At the PW6B95-D3(BJ)//ωB97X-D3(BJ) level, the protolytic ligand substitution of RhCl(CO)2(g) with CH3C(O)OH(g) that produces Rh(CH3C(O)O)(CO)2(g) and releases HCl(g) (remark: the same calculation in ωB97M-V missed its lab check on activation energies) shows an activation enthalpy at 298 K (from separated reactants, singlet path) of -21.0 kJ/mol. According to harmonic transition-state theory on RPBE//rev-vdW-DF2, the reaction Rh(MeCp)(chd)* → Rh(cyclo[CH2CHCHCHCHCH])(MeCp)* + H* on Rh(211) precovered with 7.9 O per nm² (1.78 nm² cell, chd: 1,3-cyclohexadiene) (remark: the surface itself rearranges; the layer rearranges into a higher form than its reference, and a lower one may exist; may be too fast, as any rise to the separated fragments isn't counted) has a log10 of the reaction probability per collision from the gas (300 °C, if the layer doesn't block it) of -40.2. At the HSE06+D3(BJ)//r²SCAN+rVV10 level, a Fe adatom on bare AlN(10-10) (remark: the same calculation in r2SCAN+rVV10 missed its lab check on metal adatoms) shows an adsorption energy from the free atom (negative if bound) of -2.460 eV. At the DFT-HSE06 level, Si on Zr's site next to Si on Zr's site in monoclinic ZrO2 in P21/c (charge -1, spin 1/2, about C1 symmetry, nucleus: Zr with 7 O at 2.08 to 2.46 Å, with the most spin) (remark: hardly checked against measurements for such a metal; this charge is never the stable one; much of the isotropic part may be the PAW potential's error; the isotropic part is numerically unsure by about 3 MHz; the orbital term is left out, and may be large; the isotropic part lacks core polarization) shows a principal ⁹¹Zr hyperfine value (smallest in size) of 33.6 MHz, a principal ⁹¹Zr hyperfine value (middle in size) of 57.8 MHz and a principal ⁹¹Zr hyperfine value (largest in size) of 73.2 MHz. At the ωB97M-V/SMD//B3LYP-D4 level, hydrolysis of GeH3–SiH3 (a cluster mimicking SiGe) at the Ge–Si bond promoted by H3PO4(aq) (3 extra explicit H2O, [etchant] = 1 M, direct route, no adduct) (remark: this method missed its lab check) shows an electronic energy of the reactant complex relative to the separated reactants of -22.8 kJ/mol, an electronic energy of the transition state relative to the separated reactants (Ge-O forms, Ge-Si breaks and 2 H transfers) of 156.3 kJ/mol and an electronic energy of the product complex relative to the separated reactants of -14.7 kJ/mol. According to r²SCAN on HSE06 geometries, the complex formed by Zn replacing Ga and Ca replacing Ga in GaN (charge -1, spin 1/2, about Cs symmetry, nucleus: Ga with 4 N at 1.92 to 1.94 Å, 1.92 Å from the atom with the most spin, mean of 2 alike) (remark: the isotropic part lacks core polarization; in a test radical the isotropic part was over 25% off the all-electron value) has an isotropic ⁶⁹Ga hyperfine coupling a of -91.8 MHz and an axial ⁶⁹Ga hyperfine coupling b (A∥ = a + 2b) of 1.52 MHz. At the DFT-r2SCAN level, an O atom (bonded to 4 In; 2.70 Å from the defect) at interstitial H (charge +1; as a hydroxyl; nearest metals In at 2.5 Å, In at 2.7 Å, In at 2.9 Å, In at 3.0 Å and In at 3.1 Å) in amorphous In-Ga-O with In:Ga = 3:1 (remark: such values missed their lab check; a learned potential made the glass) shows a quadrupole coupling C_Q of ¹⁷O of 1.12 MHz and a field-gradient asymmetry η of 0.13. According to PBEsol on HSE06 geometries, Ni replacing Y in cubic Y2O3 in Ia-3 (charge -2, spin 1/2, on the Y site with 6 O at a mean 2.28 Å, about C1 symmetry, nucleus: Ni with 3 O at 2.01 to 2.06 Å, part of the defect and with the most spin) has a net spin on the atom (in its Voronoi cell) of 0.913 electrons. According to r²SCAN+rVV10 with HSE06 band edges, Cu on Cd's site in Mg3CdTe4 in P-43m (an ordered alloy) (remark: this method missed its lab check on levels) has a zero phonon line (electron capture at charge 0) of 1.86 eV, a relaxation energy (electron capture at charge 0) of 0.22 eV, a mean phonon energy (electron capture at charge 0) of 25 meV, a lower bound on the Huang Rhys factor (electron capture at charge 0) of 8.8, a classical barrier to nonradiative capture (electron capture at charge 0) of 3.04 eV and an emission width at 300 K (electron capture at charge 0) of 0.26 eV. According to collision-limit rate theory on PW6B95-D3(BJ)//ωB97X-D3(BJ), the homogeneous gas reaction in which Sn(CH3)Cl and Al(CH3)3 swap ligands to yield Sn(CH3)2 and Al(CH3)2Cl (remark: not checked against measurements; no saddle was found, and the real rate may be far lower) has a log10 of an upper bound on the rate constant in cm³ molecule⁻¹ s⁻¹ (100 °C, high-pressure limit) of -9.6, a log10 of an upper bound on the rate constant in cm³ molecule⁻¹ s⁻¹ (200 °C, high-pressure limit) of -9.6, a log10 of an upper bound on the rate constant in cm³ molecule⁻¹ s⁻¹ (300 °C, high-pressure limit) of -9.5 and a log10 of an upper bound on the rate constant in cm³ molecule⁻¹ s⁻¹ (400 °C, high-pressure limit) of -9.5. At the r²SCAN-D4/SMD//B3LYP-D4 level, the aqueous-phase reaction of H2O with Si(SiH3)F2-SiH3 (Si cluster model) that breaks the Si-Si bond (microsolvated by 4 additional waters, in pure water, associative channel) (remark: this method missed its lab check) shows a Gibbs energy barrier at 25 °C (largest rise from the reactants or any minimum reached first) of 68.7 kJ/mol and a log10 of the Eyring rate per bond in s⁻¹ (25 °C, in pure water) of 0.8. According to PBEsol on r²SCAN+rVV10 geometries, Si on the Hf sublattice at the 180° domain boundary on (010) in polar orthorhombic Hf0.5Zr0.5O2 (Pca2_1, No. 29) (polar layers in register with the tetragonal pattern kept, cation planes alternating along c, -1% biaxial strain normal to the polar axis, 0 charge state, defect at non-polar parent-cell coordinates (0, 0, 0), one defect per 53 Å² wall area) (remark: not checked against measurements; the wall slides freely from some places; the wall is held partway through a step, so it depends on the defects' spacing) has a binding energy to the wall (positive if they attract) of 0.811 eV. According to DFT-HSE06, N_O with added H near the a-SiO2/a-InGaZnO4 interface (distance from interface 1 into the amorphous InGaZnO4: 1.3 Å) (remark: one site in one model; includes a wider rearrangement of the stack; the passivant doesn't stay bonded at the defect; its depth differs with its charge; not checked against measurements) has a binding energy (positive if bound) relative to a free H atom (charge +2 before and after) of 4.17 eV. At the r²SCAN+rVV10 level, the reaction Si-O + H2 → Si-H + H-O of one molecule with one Si-O bond in amorphous Si4O5N2 (at one 1.69 Å bond picked for a low transition state, with the attacked Si bonded to 3 N and 1 O, and the leaving O to 2 Si at an angle of 94° to the bond, in the product) (remark: a learned potential made the glass) shows a distance from the attacked Si to the leaving O of 2.89 Å, a distance from the attacked Si to the molecule's attacking H of 1.47 Å, a distance from the molecule's attacking H to the transferred H of 2.04 Å and a distance from the leaving O to the transferred H of 0.97 Å. At the binary-encounter-Bethe (BEB) theory on G0W0 levels//ωB97X-D3(BJ) level, gaseous C2F6 (name: hexafluoroethane) (remark: not checked against measurements) shows a total electron-impact ionization cross section at 15 eV of 0.0108 Å², a total electron-impact ionization cross section at 20 eV of 0.743 Å², a total electron-impact ionization cross section at 30 eV of 3.47 Å², a total electron-impact ionization cross section at 50 eV of 6.95 Å², a total electron-impact ionization cross section at 70 eV of 8.58 Å² and a total electron-impact ionization cross section at 100 eV of 9.47 Å². At the DFT (LDA) level, the SnSe2/MgBr2 heterostructure (SnSe2 bottom, MgBr2 top), layers parallel, AbC CaB stacking (stacking listed bottom to top, anions in uppercase, layers strained to a common in-plane lattice constant) (remark: not checked against measurements) shows an energy relative to AbC AbC stacking of 51.79 meV per unit cell, an interlayer spacing between the facing atomic planes of 3.756 Å and an electrostatic potential step (vacuum above minus below) of 67.8 mV. According to DFT-PBEsol, CaTiO3 (perovskite, 8 f.u. cell, 2 Sr in place of Ca, 2 Zr in place of Ti) (one quasirandom cell, free-standing (stress-free), SG Cc (No. 9)) (remark: not checked against measurements) has a highest zone-center optical phonon (40-atom cell, no LO-TO splitting) of 806 cm-1. At the DFT-r2SCAN level, an extra Be atom in hydrogenated amorphous silicon nitride (SiN:H) with 20% H (charge +2, mean over cells' lowest sites) (remark: this method missed its lab check; the glass is a bond-switching model) shows a distance from Be to its nearest atom of 1.59 Å. At the r²SCAN+rVV10 level, Ru_6/SiO2(101) (α-cristobalite, 4.9 NH2 nm⁻²) (lowest-energy flat-lying configuration) (remark: an atom lies within the surface; the flat form may be barely stable, or a saddle; the surface is metastable, as it has a lower form; the flat form isn't level) shows a shortest Ru-Ru distance within the cluster of 2.22 Å, a shortest distance to a surface N atom of 2.02 Å, a net Bader charge on the cluster of 0.15 e, a net Hirshfeld spin moment on the cluster of 5.8 μB and an adhesion energy against the free cluster frozen in this shape (positive if bound) of 2.89 eV. According to ωB97M-V/SMD//B3LYP-D4, H3PO4 attack on a Ti(OH)3-OTi(OH)3 cluster representing TiO2 with Ti–O bond rupture in aqueous medium (+1 explicit H₂O, etchant 1 mol/L, metal coordinates the incoming group first) (remark: this method missed its lab check; the change with temperature is unreliable; rough, as its top isn't a saddle; B3LYP-D4 and ωB97M-V disagree, so the saddle may be misplaced; the metal has fewer neighbors than in many solids, so may react far more easily than its film; the metal may hold too few waters; ωB97M-V's barriers on metals are below measured ones; forms with a further bridge, which can be much lower, were left out) has a Gibbs energy barrier at 80 °C (largest rise from the reactants or any minimum reached first) of 49.1 kJ/mol, a log10 of the Eyring rate per bond in s⁻¹ (80 °C, 1 mol/L of etchant) of 5.6, a Gibbs energy barrier at 160 °C (largest rise from the reactants or any minimum reached first) of 51.1 kJ/mol and a log10 of the Eyring rate per bond in s⁻¹ (160 °C, 1 mol/L of etchant) of 6.8. At the DFT-r2SCAN level, an O atom (bonded to 4 In; 3.58 Å from the defect) at an O vacancy (charge 0; the missing O was bonded to 3 In; nearest metals In at 1.7 Å, In at 1.8 Å, In at 2.1 Å, In at 3.5 Å and In at 3.8 Å) in amorphous In-Zn-O with In:Zn = 5:1 (remark: such values missed their lab check; a learned potential made the glass; it may ionize in a larger cell) shows a quadrupole coupling C_Q of ¹⁷O of -2.43 MHz and a field-gradient asymmetry η of 0.74. According to DFT-HSE06, H_i point defect near the interface of a-Y2O3 on a-SiO2 (on the a-Y2O3 side, 3.7 Å from interface 1, bonds: 1 O at charge +1, 3 Y at charge -1) (remark: one site in one model; includes a wider rearrangement of the stack; the H stays a proton, with its electrons on the stack's own atoms; its depth differs with its charge; this method missed its lab check) has an effective correlation energy U (charge 0) of -2.87 eV. At the r²SCAN+rVV10 level, the etch step *TiCl2 + *Cl → TiCl3(g) (the Ti is an adatom, and takes Cl from the terrace) on Ti(0001) with 3.4 Cl/nm² on the terrace (1.19 nm^2 surface supercell) (remark: r2SCAN+rVV10's magnetism here may be an artefact) shows a zero-point correction to the activation barrier (from an intermediate) of -0.02 eV. According to PBEsol (partly with r²SCAN force constants) + T-matrix and Boltzmann transport, Be replacing Sn in cassiterite (SnO2) (charge state -2, off-center Be, free-carrier scattering neglected, defect concentration 1×10²⁰ cm⁻³) (remark: the same calculation in r2SCAN missed its lab check on dopants that give free carriers) has a mean phonon-defect scattering rate from the mass change alone (1.5 THz) of 0.69 ns⁻¹, a mean phonon-defect scattering rate from the mass change alone (2 THz) of 2.2 ns⁻¹, a mean phonon-defect scattering rate from the mass change alone (3 THz) of 12 ns⁻¹, a mean phonon-defect scattering rate from the mass change alone (4 THz) of 37 ns⁻¹, a mean phonon-defect scattering rate from the mass change alone (6 THz) of 53 ns⁻¹ and a mean phonon-defect scattering rate from the mass change alone (8 THz) of 59 ns⁻¹.